Computed values

Compound	Space group	Case	Theory	Result
Mn₂CaP₂	P3̄m1, no. 164	(101̄0) slab, MnP-terminated, with Ca beneath	r²SCAN	displacement of surface manganese atoms away from the middle of the slab -0.63 Å; displacement of surface phosphorus atoms away from the middle of the slab -0.15 Å
AuIn4S3	Pmmn	(001) surface, ending in In over Au	r2SCAN+rVV10	displacement of surface indium atoms away from the middle of the slab -0.74 Å
Al₂NiFe	P4/mmm, no. 123	(110) slab, terminated by half a layer of FeNi, with 2 Al beneath	r²SCAN	displacement of surface iron atoms away from the middle of the slab 0.06 Å; displacement of surface nickel atoms away from the middle of the slab -0.16 Å
La3BO3N2	Pnma	(100) surface, ending in O over O and O	r²SCAN	displacement of surface oxygen atoms away from the middle of the slab -0.26 Å
Sn₄Ag₄Pr₃	Immm, no. 71	(011) slab, PrAg-terminated, with Sn beneath	r²SCAN	displacement of surface silver atoms away from the middle of the slab -0.46 Å; displacement of surface praseodymium atoms away from the middle of the slab -0.18 Å
TaTi₃C₄	Cmmm, no. 65	(110) slab, terminated by half a layer of Ti, with 2 C beneath	r²SCAN	displacement of surface titanium atoms away from the middle of the slab -0.25 Å
Al₄Zr₂C₅	R3̄m, no. 166	(101̄1) slab, C-terminated, with Zr and Al beneath	r²SCAN	displacement of surface carbon atoms away from the middle of the slab -0.27 Å
Na₂MnN₄H₈	P2₁/c, no. 14	(010) slab, terminated by half a layer of H, with H, H, N, H, N, Na, H, Mn, N, NaH, H, N, H, H, N, H, NaH, N, Mn, H, Na, N, H, N, H, H, 2 H and H beneath	r²SCAN	displacement of surface hydrogen atoms away from the middle of the slab 0.26 Å